First-principles data

Cl substituting for Ni at the (110) twin boundary in MnP-type NiSi, 2.94 solute atoms per nm²; r2SCAN meta-GGA (remark: the solute changed the boundary's structure); shortest Cl-Si distance: 2.14 Å; shortest Cl-Ni distance: 2.22 Å; Bader charge of the Cl solute: -0.82 e; expansion normal to the boundary, relative to the clean one: 0.56 Å